Simulation summary

1. Pb<sub>2</sub>Sc<sub>2</sub>Se<sub>5</sub> (lead scandium selenide) (P-3m1), substitutional Cl on the Se site (next to 3 Sc), 1 in every 20 substituted: rev-vdW-DF2 ΔE<sub>sub</sub> -1.0 eV
2. aluminum phosphate (I-4), substitutional Ge on the Al site, 1 in every 5 substituted: PET-OMat-S (machine-learned potential) ΔE<sub>sub</sub> 6.0 eV
3. ordered KTa<sub>0.5</sub>Nb<sub>0.5</sub>O<sub>3</sub> (Fm-3m), substitutional Ca on the K site, 1 in every 6 substituted: DFT (PBEsol) (remark: doubtful: it includes the strain energy of another functional's geometry) ΔE<sub>sub</sub> -1.9 eV
4. ordered In<sub>0.5</sub>Ga<sub>0.25</sub>Al<sub>0.25</sub>N (I-4), substitutional Ti on the In site (site 2 of 2), 1 in every 8 substituted: SevenNet-0+D3(BJ) (machine-learned potential) ΔE<sub>sub</sub> -3.2 eV
5. Ga<sub>5</sub>AlP<sub>3</sub>As<sub>3</sub> (Pm), substitutional Bi on the As site (site 2 of 3), 1 in every 6 substituted: WC (remark: doubtful: it includes the strain energy of another functional's geometry) ΔE<sub>sub</sub> 1.4 eV
6. ZrWMo2Si4 (Pmm2), Sc substituting for W, 1 in 4: r2SCAN meta-GGA ΔE<sub>sub</sub> -1.3 eV
7. ordered Ta<sub>0.75</sub>Nb<sub>0.25</sub>S<sub>1.75</sub>Se<sub>0.25</sub> (P3m1), substitutional Sb on the Se site, 1 in every 4 substituted: r2SCAN+D3(BJ) (remark: doubtful: the cells may differ in a second way, such as a distortion that only some of them made, so their differences needn't come from the stated change) ΔE<sub>sub</sub> 1.8 eV
8. MgInAl<sub>2</sub>Si<sub>2</sub> (magnesium indium aluminum silicide) (Pmn2<sub>1</sub>), substitutional Ge on the Si site (next to 4 Al, 2 In and 3 Mg), 1 in every 8 substituted: MACE-MPA-0 (machine-learned potential) ΔE<sub>sub</sub> -0.2 eV
9. Ca4In4SbAs3 (R3m), P substituting for Sb, 1 in 4: DFT (PBEsol) ΔE<sub>sub</sub> -0.3 eV
10. ScCu<sub>2</sub>N<sub>2</sub>Cl (P-6m2), substitutional Zr on the Sc site, 1 in every 4 substituted: vdW-DF-cx (remark: doubtful: it includes the strain energy of another functional's geometry) ΔE<sub>sub</sub> -0.5 eV
11. tetragonal zirconia, substitutional Nb on the Zr site, 1 in every 8 substituted: PET-OMat-S (machine-learned potential) ΔE<sub>sub</sub> 3.4 eV
12. SnSb<sub>2</sub>Se<sub>2</sub>Te<sub>2</sub> (R3m), substitutional In on the Sn site, 1 in every 4 substituted: DFT-LDA (remark: doubtful: it includes the strain energy of another functional's geometry) ΔE<sub>sub</sub> 0.0 eV
13. Co4GeSi3 (R3), Cu substituting for Co (next to 6 Co, 1 Ge and 6 Si), 1 in 16: DFT (PBE) (remark: doubtful: it includes the strain energy of another functional's geometry) ΔE<sub>sub</sub> 1.3 eV
14. SrAl2Si2 (P-3m1), Ga substituting for Al, 1 in 12: PET-OMat-S (machine-learned potential) ΔE<sub>sub</sub> 0.2 eV
15. indium nitride, substitutional Hg on the In site, 1 in every 18 substituted: revPBE+D3(BJ) (remark: doubtful: it includes the strain energy of another functional's geometry) ΔE<sub>sub</sub> 3.4 eV
16. GeSi<sub>2</sub>N<sub>4</sub> (Pm), substitutional Ce on the Si site (site 1 of 4), 1 in every 8 substituted: PET-OMat-S (machine-learned potential) ΔE<sub>sub</sub> 2.7 eV
17. Ga2Al2NP3 (C2), Ge substituting for N, 1 in 4: PW91 (remark: doubtful: it includes the strain energy of another functional's geometry) ΔE<sub>sub</sub> 2.6 eV
18. Cd4Zn2S3Se3 (P3m1), P substituting for S (site 2 of 3), 1 in 9: r2SCAN meta-GGA ΔE<sub>sub</sub> 2.6 eV
19. Ru-Ir compound Ru<sub>5</sub>Ir (R32), substitutional Co on the Ir site, 1 in every 4 substituted: DFT-LDA (remark: doubtful: it includes the strain energy of another functional's geometry) ΔE<sub>sub</sub> 0.5 eV
20. Sb<sub>2</sub>Se<sub>2</sub>Te (R3m), substitutional P on the Te site, 1 in every 7 substituted: r2SCAN+D3(BJ) ΔE<sub>sub</sub> 1.0 eV
21. ordered MgAl<sub>0.5</sub>In<sub>0.5</sub> (P2/m), substitutional Sn on the Al site, 1 in every 8 substituted: DFT-LDA (remark: doubtful: it includes the strain energy of another functional's geometry) ΔE<sub>sub</sub> -0.4 eV
22. Sn<sub>2</sub>SiGe<sub>3</sub> (P3m1), substitutional Ga on the Sn site (next to 3 Ge and 1 Si), 1 in every 8 substituted: PET-OMat-S (machine-learned potential) ΔE<sub>sub</sub> -0.1 eV
23. ordered Hf<sub>0.5</sub>Zr<sub>0.5</sub>SiO<sub>4</sub> (I-4), substitutional N on the O site (site 1 of 2), 1 in every 16 substituted: DFT (PBE) ΔE<sub>sub</sub> 4.9 eV
24. La-Pb compound La<sub>5</sub>Pb<sub>3</sub> (P6<sub>3</sub>/mcm), substitutional Al on the Pb site, 1 in every 12 substituted: MACE-MPA-0 (machine-learned potential) ΔE<sub>sub</sub> 1.0 eV